Na3InCl6 (space group R3, #146); PBEsol+SOC (remark: doubtful); harmonic average of the effective mass of holes over crystal directions 3.396 m_0
SrTaH7 (space group P21/m, #11), at a pressure of 12 GPa; HSE06; a-axis lattice constant 3.586 Å; cell parameter along the b axis 6.404 Å; unit-cell edge length c 6.526 Å; theoretical density 6.130 g/cm³; nearest-neighbor distance averaged over all atoms 1.829 Å; shortest Ta–neighbor distance in the first coordination shell 1.734 Å
TiMo3W2PtIr (space group Pm, #6); r2SCAN; enthalpy of formation -0.20 eV/atom
CoNiCu3 (space group Imm2, #44); r2SCAN+rVV10 (remark: doubtful: it includes the strain energy of another functional's geometry); enthalpy of formation 0.06 eV/atom